Crystal & Symmetry & Functional & Bulk modulus B0 [GPa] \\
\hline
Hf3Si21N32 & P-6 & r2SCAN meta-GGA & 216 \\
Li7O2Cl3 & I4/mmm, #139 & r²SCAN+rVV10 & 51 \\
Cu9Al & Pmma & r2SCAN meta-GGA & 157 \\
AlZr2Si2 & Immm, #71 & r2SCAN meta-GGA & 140 \\
AlZnSrLiO4 & I-4, #82 & r2SCAN meta-GGA & 99 \\
SrTh2SiBi2 & P-3m1, #164 & r²SCAN+rVV10 & 59 \\
alumotantite (TaAlO4) & - & r2SCAN meta-GGA & 262 \\
Al2AsP & I-42d, #122 & r²SCAN+rVV10 & 85 \\